compound  symmetry  case  functional  remark  result
rock-salt MgO with 1 B for Mg and 1 N for O in 16 formula units  -  lowest arrangement found, stress-free, space group Cm, pseudocubic axes a ≤ b ≤ c, single domain at 0 K and fixed strain  r2SCAN+rVV10 with PBEsol's Born charges and ε∞  not checked against measurements; r2SCAN+rVV10 misses the rise in permittivity seen in real (Be,Mg)O films  effective dielectric constant along the c axis over a ±1 MV/cm field range 9.98; induced dipole moment per unit volume along c in a 1 MV/cm field 0.80 μC/cm2; energy storage density at 1 MV/cm along c 0.40 J/cm³
amorphous In-Zn oxide (In:Zn = 1:2)  -  O atom (bonded to 1 In and 3 Zn; 3.78 Å from the defect) at an O vacancy holding one H (charge -1; as H on metal; the missing O was bonded to 1 In and 3 Zn; nearest metals Zn at 1.9 Å, Zn at 2.1 Å, In at 2.3 Å, Zn at 2.4 Å and Zn at 2.8 Å)  HSE06 on r2SCAN geometries  such values missed their lab check; a learned potential made the glass; it may ionize in a larger cell; metals trap two of the electrons, and in HSE06 such forms are almost never as stable as charge +1  ¹⁷O quadrupolar coupling constant C_Q 3.96 MHz
shorted metal-ferroelectric-metal structure of Pca2_1 ZrO2(001) with Ti-terminated TiN(111) as top and bottom electrodes  -  8 cation planes thick, rock-salt TiN strained to fit the film, abrupt single-domain model, polarization counted from cubic fluorite, with 1/2 N added for each outermost cation at its top interface  PBEsol on r2SCAN+rVV10 geometries  not checked against measurements; a band edge is near the Fermi level in r2SCAN+rVV10, so carriers may spill into the film; electrons in the film probably pin an interface's barrier; such voltages were far off in lab checks, mostly with the wrong sign  built-in potential at zero displacement field (top minus bottom electron barrier) 0.11 V
c-boron monoarsenide  -  substitutional Be on the B site complexed with an interstitial H atom, charge 0, Cs symmetry, local vibrational mode: the highest of 5, mainly a stretch of Be-H  r²SCAN  -  harmonic vibrational frequency 1870 cm-1; harmonic vibrational frequency (64-site supercell, single k-point) 1876 cm-1; harmonic wavenumber with deuterium substituted for the hydrogen atom of the defect 1372 cm-1
gas-phase protolysis NiCp2 + HBr → NiCpBr + CpH  -  -  ωB97X-D3(BJ)  -  entropy change of the reaction at 298 K and 1 bar 37.7 J/(mol K); vibrational zero-point term in ΔrH 11.0 kJ/mol
w-aluminium nitride  -  substitutional Ni on the Al site, charge -2, spin 1/2, about Cs symmetry, nucleus: N with 3 Al at 1.81 to 1.83 Å and 1 Ni at 2.07 Å, 2.07 Å from the atom with the most spin, mean of 2 alike  PBEsol on HSE06 geometries  the sign means little, as η is near 1  ¹⁴N NQCC 0.63 MHz
a single Cu adatom on Ni(111) under 1.5% of biaxial tension  -  -  RPBE  -  adatom–Ni bond length (shortest) at the lowest-barrier diffusion transition state 2.35 Å; height above the topmost atom of the clean surface at the saddle point of the lowest-barrier hop 1.89 Å; net atomic charge from Bader analysis at the saddle of the easiest hop 0.06 e; magnitude of the adatom's Hirshfeld magnetic moment (spin only) at the easiest hop's transition state 0.04 μB
amorphous In-Zn oxide (In:Zn = 5:1)  -  In atom (neighbours O at 2.07, 2.11, 2.11, 2.21 and 2.47 Å; nearest metal In at 3.05 Å; 2.14 Å from the defect) at an O vacancy (charge +2; the missing O was bonded to 3 In; nearest metals In at 2.1 Å, In at 2.1 Å, In at 2.7 Å, Zn at 3.0 Å and In at 3.8 Å)  r2SCAN ΔSCF  not checked against measurements; a learned potential made the glass; without the cell's charged background, about 0.2 eV higher per unit of positive charge  In 3d core-level shift (CLS) from the mean In binding energy in the pristine film 0.58 eV
reaction of the SiGe model cluster SiH3-GeH3 with HF2⁻ and NH4⁺ in water that breaks the Si–Ge bond  -  microsolvated by 3 additional H2O, c(preassociated etchant) = 1 mol/L, associative path  LC-ωPBE-D3(BJ)/SMD//B3LYP-D4  this method missed its lab check; rough, as its top isn't a saddle; ωB97M-V's barriers for Ge and SiGe are far above those from measured etch rates  overall free-energy barrier ΔG‡ (25 °C, largest climb from the reactants or any earlier minimum) 102.7 kJ/mol; log₁₀(k_TST/s⁻¹) per bond (25 °C, [preassociated etchant] = 1 M) -5.2
amorphous multicomponent oxide with In, Ga and Zn cations in a mole ratio of 1:1:2  -  O atom (neighbours Ga at 1.97 Å (which has 4 O), Ga at 1.98 Å (4 O), Zn at 1.99 Å (4 O), In at 2.31 Å (5 O); 1.99 Å from the defect) at an O vacancy (charge +2; the missing O was bonded to 1 Ga and 3 Zn; nearest metals Zn at 1.7 Å, Zn at 2.4 Å, Ga at 2.4 Å, Zn at 3.0 Å and Ga at 3.3 Å)  LAK ΔSCF on r2SCAN geometries  not checked against measurements; a learned potential made the glass; includes a lasting rearrangement of the glass; without the cell's charged background, about 0.2 eV higher per unit of positive charge  O 1s core-level shift (CLS) from the mean O binding energy in the pristine film 0.50 eV
sapphire (aluminum(III) oxide)  -  substitutional Te on the O site, M_tot = 1 μ_B at q = +5, M_tot = 0 μ_B at q = +4, metastable state at q = +4  DD-r2SCAN  it has rearranged away from the named sites; an unsure charge correction  mass-weighted lattice relaxation ΔQ between the +5 and +4 charge states 2.40 amu^½ Å; ΔR_max between charge states +5 and +4 0.16 Å
ordered Mg0.5Zn0.5Se  P-4m2  interstitial Mo atom, chemically ordered alloy  DD-RSH-CAM  a lower state may be missing; this method missed its lab check  highest stable defect charge state 3 e; lower limit of the stable charge states -1 e